## SrZnOSe in Cmc21
r²SCAN results
refractive index for light polarized along the a axis: 2.268
refractive index nb (E ∥ b): 2.083
refractive index for light polarized along the c axis: 2.082

## BaAg2HfSe4 in I222
r²SCAN results
refractive index for light polarized along the a axis: 2.663
refractive index nb (E ∥ b): 2.625
refractive index for light polarized along the c axis: 2.551

## ScNbO4 in Pnc2
r²SCAN results
refractive index for light polarized along the a axis: 2.271
refractive index nb (E ∥ b): 2.277
refractive index for light polarized along the c axis: 2.157

## sodium aluminate (NaAlO₂) in #92
r²SCAN results
no: 1.579
refractive index for light polarized along the c axis: 1.565
observed: NaAlO2 (Pna21): refractive index 1.566 (at 589 nm)

## tellurium disulfide (TeS₂) in #5
r2SCAN and r2SCAN+rVV10 results
refractive index n for polarisation along θ = 87° from z, φ = 180° from x: 2.530
refractive index nb (E ∥ b): 2.944
refractive index n for polarisation along θ = 3° from z, φ = 0° from x: 3.436

## ZnIn₂SeS₃ in #1
r2SCAN and r2SCAN+rVV10 results
refractive index n for polarisation along θ = 69° from z, φ = 133° from x: 2.424
refractive index n for polarisation along θ = 49° from z, φ = 22° from x: 2.434
refractive index n for polarisation along θ = 49° from z, φ = −118° from x: 2.442

## Ge3Si13 in P1
r²SCAN results
refractive index n for polarisation along θ = 52° from z, φ = 159° from x: 3.493
refractive index n for polarisation along θ = 41° from z, φ = 5° from x: 3.494
refractive index n for polarisation along θ = 77° from z, φ = −101° from x: 3.496

## beta-berlinite (aluminium phosphate)
r²SCAN results
no: 1.479
refractive index for light polarized along the c axis: 1.486
observed: AlPO4 (berlinite, P3121): refractive index 1.529 (at 589 nm, along c); AlPO4 (rhombohedral): refractive index 1.5247 (single crystal, at 589 nm, in the basal plane, 298 K)

## molybdenum sulfide selenide (MoSeS) in #187
r²SCAN results
no: 3.940
refractive index for light polarized along the c axis: 2.525

## BaCu₂GeSeS₃ in #1
r²SCAN results
refractive index n for polarisation along θ = 65° from z, φ = −31° from x: 2.396
refractive index n for polarisation along θ = 26° from z, φ = 156° from x: 2.435
refractive index n for polarisation along θ = 87° from z, φ = 60° from x: 2.615

## SrSnN₂ in #122
r²SCAN results
no: 2.438
refractive index for light polarized along the c axis: 2.378

## MgZn₃Te₄ in #121
r2SCAN and r2SCAN+rVV10 results
no: 2.647
refractive index for light polarized along the c axis: 2.640